Calculated properties

rev-vdW-DF2 gives CH3CH2I adsorbed on the Mo(110) surface with 2.3 preadsorbed acetylacetonate ligands per nm² (1.75 nm² cell, acac: acetylacetonate) (remark: this method missed its lab check on clean surfaces; the layer has a lower arrangement that the search missed; the clean surface's cell may differ in width) a coverage-induced change in adsorption energy from the clean surface (positive if weaker) of 0.45 eV. HSE06 band edges on the r2SCAN+rVV10 line-up gives a tetragonal P4mm PbZr0.5Ti0.5O3(001) ferroelectric capacitor with Pd(001) electrodes under short-circuit boundary conditions (16 cation planes thick, ending in (Zr,Ti)O2 below and PbO above, ordered alloy, fcc Pd strained to fit the film, single domain, polarized away from the top interface) (remark: this method missed its lab check; an interface reacted) an n-type Schottky barrier with polarisation pointing away from the interface of 2.01 eV, an electron Schottky barrier height with polarization pointing toward the interface of 0.83 eV, a hole Schottky barrier height with polarization pointing away from the interface of 1.53 eV and a hole barrier height for polarization directed toward the interface of 2.71 eV. r2SCAN+rVV10//rev-vdW-DF2 predicts that the reaction AlH2(EtCp)* → AlH2* + (EtCp)* on Al-terminated NiAl(100) (remark: the same calculation in rev-vdW-DF2 missed its lab check; an adsorbate's ring lies on the surface, and has nearly left its metal; the barrier may be far too high, as the top wasn't joined to the reactant; no saddle, as the path falls straight to the products) has an activation energy along the proposed path, from the adsorbed reactant of 0.33 eV. DFT (PBEsol) gives Cr at the (21-31) twin interface of hcp Ru (1 solute atom per 0.93 nm²) (remark: the same calculation in r2SCAN missed its lab check) a minimum segregation energy over all sites, relative to a substitutional site in bulk Ru (negative if bound) of -0.41 eV. HSE06 hybrid DFT predicts that the (N_O–Mg_In) defect complex in cubic In2O3 (charge +1, spin 1/2, on the In site with 6 O at a mean 2.19 Å, about C1 symmetry, nucleus: In with 5 O at 2.16 to 2.20 Å and 1 N at 2.27 Å, 2.27 Å from the atom with the most spin) (remark: the isotropic part lacks core polarization) has an indium-115 isotropic HFC constant of -114 MHz and a ¹¹⁵In dipolar hyperfine coupling T (A∥ = A_iso + 2T) of 3.56 MHz. r2SCAN meta-GGA predicts that Sb on Al's site in Ru2Al3 (space group I4/mmm) (the lowest of the inequivalent sites) has a Sb Bader charge of 0.32 e, a local magnetic moment on Sb of 0 μ_B, an Ω_rel of 6.2 Å^3, a minimum Sb-Ru distance of 2.66 Å and a minimum Sb-Al distance of 2.86 Å. HSE06 hybrid DFT predicts that an in-plane O_Se–O_Se neighbour pair in unsupported monolayer 2H-MoSe2 has a preferred charge state when the Fermi level lies at the middle of the band gap of 0.00 e and a sole stable charge state of 0.00 e. harmonic transition-state theory on optB88-vdW//rev-vdW-DF2 predicts that CH3CNCH3(ads) → CH3NCCH2(ads) + H(ads) on Al/Cu-terminated η2-CuAl(001) in the b < c < a axis setting (remark: the same calculation in rev-vdW-DF2 missed its lab check on barriers) has a log₁₀ of the forward rate constant k_f (s⁻¹) at 200 °C of 2.4, a log₁₀ of the forward rate constant k_f (s⁻¹) at 300 °C of 4.1, a log₁₀ of the forward rate constant k_f (s⁻¹) at 400 °C of 5.3 and a log10 of the reverse rate coefficient in s⁻¹ per surface site at 300 °C, for unit coverages of the reacting species of 4.3. PBEsol on HSE06 geometries gives interstitial Ir in zinc-blende GaAs (space group F-43m) (charge +2, spin 1/2, about Cs symmetry, nucleus: As with 1 Ir at 2.44 Å and 3 Ga at 2.48 Å, 2.44 Å from the atom with the most spin) (remark: the isotropic part lacks core polarization; in a test radical the isotropic part was over 25% off the all-electron value) an A_iso(⁷⁵As) of 99.6 MHz and a b(⁷⁵As) (anisotropic hf term, A∥ = a + 2b) of 36.6 MHz. optB88-vdW on rev-vdW-DF2 geometries predicts that an ordered monolayer of the thiol C2H6S (R-SH → RS* + H*, R = ethyl, H* on a surface anion) on bare wurtzite ZnO(10-10) (remark: this kind of calculation missed its lab check) has a coverage Γ of lowest E per molecule (tested at 2.98, 3.98 and 4.47) of 2.98 molecules/nm². r2SCAN meta-GGA predicts that CdSe (space group P6_3mc) (wurtzite, (0001)[2-1-10] shear, all other stress components relaxed) has a true shear stress τ at γ = 21% of 2.16 GPa, a true shear stress τ at γ = 24.5% of 2.31 GPa, a true shear stress τ at γ = 28% of 2.37 GPa and a true shear stress τ at γ = 31.5% of 2.29 GPa. DD-r2SCAN predicts that the (Be_B–As_B) defect complex in cubic AsB (space group F-43m) (ground-state configuration in each charge state) (remark: not checked against measurements) has a min eig(P_ij), elastic dipole tensor, q = +1, E_F − E_VBM = 0 (positive for expansion) of 18.8 eV, an intermediate principal value of the elastic dipole tensor (positive = expansive) for charge state +1, Fermi level at the VBM of 20.2 eV and a largest principal elastic dipole component, q = +1, Fermi level referenced to and set at the VBM (positive sign for lattice dilation) of 20.6 eV. RPBE gives a single Ag adatom at an A step (with a square microfacet) of Cu(111) (remark: the same calculation in r2SCAN+rVV10 missed its lab check on metal adatoms) an E_ads(step foot) relative to the gas-phase atom (negative = exothermic) of -2.144 eV. r2SCAN with a full core hole predicts that an O atom (neighbours Ga at 1.88 Å (which has 4 O), Ga at 1.93 Å (5 O), Zn at 2.17 Å (5 O), In at 2.29 Å (6 O)) in amorphous In-Ga-Zn-O (In:Ga:Zn = 2:3:1) (defect-free quenched configuration #5, spectral broadening 1 eV, measured ZnO peak used as the energy calibration standard) (remark: such values missed their lab check; a learned potential made the glass) has an O K-edge XANES onset energy at σ = 0.25 Mb of 532.36 eV, an O K-edge absorption centroid position in the 528–548 eV window of 538.88 eV, a photon energy of the 1st of 3 absorption maxima at the oxygen K edge of 534.9 eV, an absorption peak position E_peak at the O K edge (peak 2 of 3) of 538.2 eV and an E_peak (O K-edge absorption, peak 3 of 3) of 545.2 eV. r2SCAN meta-GGA predicts that an O atom (bonded to 2 In, 1 Ga and 1 Zn; 2.99 Å from the defect) at an O vacancy with two H 2.2 and 4.7 Å away (charge +2; as one H on metal and a hydroxyl; the missing O was bonded to 2 In, 1 Ga and 1 Zn; the metals nearest to the vacant site are Zn at 2.0 Å, Ga at 2.1 Å, In at 2.5 Å, In at 2.9 Å and Ga at 3.2 Å) in amorphous In-Ga-Zn oxide (In:Ga:Zn = 1:2:1) (remark: not checked against measurements; a learned potential made the glass; without the cell's charged background, about 0.2 eV higher per unit of positive charge; with the core hole its sign may differ) has an initial-state O 1s core-level binding energy shift relative to the O average in the defect-free film of -0.08 eV and an initial-state O 1s core-level binding energy shift relative to the same atom in the defect-free structure of -0.16 eV. r2SCAN on HSE06 geometries predicts that the (O_i–Y_Al) defect complex in alpha-Al2O3 (charge +2, spin 1, about C1 symmetry, nucleus: Al with 6 O at 1.80 to 2.04 Å, 3.19 Å from the atom with the most spin) has an e²qQ/h of ²⁷Al of -5.46 MHz and a spin density integrated over the atom's Voronoi cell of 0.012 electrons. HSE06 on r2SCAN geometries gives an O atom (bonded to 2 In and 1 Ga at 1.82 to 2.25 Å) in amorphous indium-gallium oxide (2:1 In:Ga) (defect-free, melt-quenched sample 6) (remark: such values missed their lab check; a learned potential made the glass) an oxygen-17 quadrupolar coupling C_Q of 5.50 MHz. transition-state theory on HSE06-D3(BJ)//r2SCAN+rVV10 gives the reaction PH2C(CH3)3(g) → PHC(CH3)3* + H* (dissociative adsorption; PHC(CH3)3 goes to the Si rest atom and H to the Si adatom) at an adatom and the nearest rest atom (bare Si and bare Si) on clean adatom-covered Si(111)-(2×2) surface (1.54 nm² supercell) (remark: r2SCAN+rVV10 missed its lab check on barriers; the path was followed in a higher electronic state; the surface has already gained unpaired spins) a common logarithm of the rate constant in s⁻¹ for the adsorbed reactant to cross the barrier at 400 °C of 10.3, a common logarithm of the rate constant in s⁻¹ for the adsorbed reactant to cross the barrier at 600 °C of 10.9, a common logarithm of the rate constant in s⁻¹ for the adsorbed reactant to cross the barrier at 800 °C of 11.2 and a common logarithm of the rate constant in s⁻¹ for the adsorbed reactant to cross the barrier at 1000 °C of 11.5. rev-vdW-DF2//r2SCAN+rVV10 gives the reaction OH* + HCOOH → O2CH* + H2O (surface group's replacement) on amorphous InGaZnO4 with 6.9 OH per nm² (1.16 nm² cell) (remark: not checked against measurements; one patch of a glass that a learned potential made) a reaction energy with reactants and products at infinite separation of -0.48 eV, an energy of the adsorbed products relative to the separated reactants, prior to desorption of -1.12 eV and a ΔE for desorption of the volatile product of 0.64 eV. r2SCAN meta-GGA predicts that AlAs (space group F-43m) (compressed along the [110] axis, cell otherwise free to relax) has a lowest vibrational frequency of a small supercell strained 12% in compression (rigid translations removed, imaginary shown as negative) of 1.74 THz. HISS predicts that Al_Hf near the a-HfO2/a-InGaZn4O7 interface (site in the amorphous HfO2 film, 1.0 Å off interface 1, CN = 5 (O)) (remark: one site in one model; involves a charge at which the stack's own anions bond to each other; not converged with the cell's size; the same calculation in HSE06 missed its lab check) has a thermodynamic transition level ε(+1/-1) relative to the valence band maximum of amorphous InGaZn4O7 of 1.92 eV. RPBE + transition-state theory with r2SCAN vibrations gives V_Si on Si-terminated C11b WSi2(101) (ideal surface with the energetically preferred termination) (remark: the same calculation in r2SCAN missed its lab check on pure metals' adatoms; this ideal face wouldn't be stable in equilibrium; may not be converged with the cell's size) a log10 of the surface diffusion coefficient for mass transport times layer thickness, δD_s in cm³/s, at 100 °C across [010] for the stoichiometric crystal of -53.0, a log10 of the surface diffusion coefficient for mass transport times layer thickness, δD_s in cm³/s, at 300 °C across [010] for the stoichiometric crystal of -37.4 and a log10 of the surface diffusion coefficient for mass transport times layer thickness, δD_s in cm³/s, at 400 °C across [010] for the stoichiometric crystal of -33.0. HSE06 hybrid DFT gives the (Vac_O–Ti_Hf) defect complex in ferroelectric orthorhombic HfO2 (S = 1/2 center of charge -1 and roughly C1 symmetry, on the O site coordinated by 4 Hf at 2.18 Å on average) (remark: the electron may be partly the host's own) a total hafnium spin population of 0.00 electrons, a total oxygen spin population of 0.08 electrons and a total titanium spin population of 0.92 electrons. a mean-field microkinetic model on optB88-vdW//rev-vdW-DF2 (worse than guessing on published processes) predicts that thermal Ir ALD on Ir(111) (Ir(hfac)(CO)2/purge/SiH(CH3)3/purge) (doses: 10 Pa for 2 s then 100 Pa for 10 s, with 5 s purges, hfac: hexafluoroacetylacetonate) (remark: this model missed its lab check; the model has no sink for the precursor's carbon, so any that stays limits growth; no growth of Ir, with solid SiO2 favoured; that may be false, as this functional puts deposition too far uphill; not yet steady) has a net number of Ir atoms deposited per unit area per cycle at 300 °C of 0.011 atoms/nm². transition-state theory on RPBE//r2SCAN+rVV10 predicts that the reaction ZrCp(NMe2)3 → Zr(C5H5)(NMe2)2* + NMe2* (dissociative adsorption) on bare β-Si3N4(0001) (cell area 1.50 nm²) (remark: r2SCAN+rVV10 missed its lab check on barriers) has a lg(k/s⁻¹) for passage over the barrier from the adsorbed state at 100 °C of -2.4, a lg(k/s⁻¹) for passage over the barrier from the adsorbed state at 200 °C of 0.8, a lg(k/s⁻¹) for passage over the barrier from the adsorbed state at 300 °C of 2.8 and a lg(k/s⁻¹) for passage over the barrier from the adsorbed state at 400 °C of 4.3. LAK on r2SCAN geometries predicts that wurtzite CdS (P63mc) with In on 2.78% of the Cd sites (5.5×10²⁰ cm⁻³) (periodic array of neutral dopants, at the undoped r2SCAN+rVV10 lattice, no spin-orbit coupling) (remark: not checked against measurements) has a dopant scattering strength for electrons 0.85 eV from the band edge at scattering vector 0.47 Å⁻¹, as rms matrix element times cell volume of 190 eV Å³. r2SCAN+rVV10 gives a short-circuited capacitor of wurtzite Al0.67Sc0.33N (0001) between a Pt(111) bottom electrode and a Pd(111) top electrode (8 cation planes thick, ordered alloy with zigzag chains of the rarer cation, fcc Pt and fcc Pd strained to fit the film, abrupt single-domain model, polarized away from the top interface) (remark: the same calculation in HSE06 missed its lab check) an n-type Schottky barrier with polarisation pointing away from the interface of 2.05 eV, an electron Schottky barrier height with polarization pointing toward the interface of 2.15 eV, a hole Schottky barrier height with polarization pointing away from the interface of 1.25 eV and a hole barrier height for polarization directed toward the interface of 1.14 eV. RPBE on r2SCAN geometries gives an Zn atom inserted into amorphous Mo2C (inserted into the largest voids, then relaxed, average over sites) (remark: not checked against measurements; a learned potential made the glass) an insertion energy relative to bulk Zn of 1.73 eV. PBEsol on HSE06 geometries gives the (O_i–W_Hf) defect complex in HfO4Zr (space group Pc) (polar orthorhombic phase, Hf and Zr in alternate (001) planes, charge -2, spin 1, about C1 symmetry, nucleus: Zr with 8 O at 2.06 to 2.87 Å, 3.51 Å from the atom with the most spin) (remark: not checked against measurements) a quadrupolar coupling constant of ⁹¹Zr of -17.6 MHz. HSE06 hybrid DFT predicts that the Ag_In defect in w-InN has an Ag–N nearest-neighbour bond length for charge +2 of 2.06 Å, a distance of the Ag atom from the lattice site, charge +2 of 0.87 Å, an Ag–N nearest-neighbour bond length for charge 0 of 2.22 Å and a distance of the Ag atom from the lattice site, charge 0 of 0.07 Å. r2SCAN meta-GGA predicts that magnesium atom in place of aluminum at the Σ5 [001](310) symmetric tilt grain boundary in L12 Al3Sc (replacing Al at the most open boundary site, coverage of one solute atom per 1.06 nm²) (remark: not checked against measurements) has an energy change on moving the solute from a substitutional site in bulk Al3Sc to the segregation site of 0.03 eV. CCSD(T)//ωB97X-D3(BJ) gives the gas-phase dissociative ionization e⁻ + Co(CO)2(NO)(PH3) → Co(CO)(NO)(PH3)⁺ + CO + 2 e⁻ (remark: not checked against measurements; some of this molecule's thresholds have a large triples correction) a thermochemical threshold at 0 K of 8.78 eV.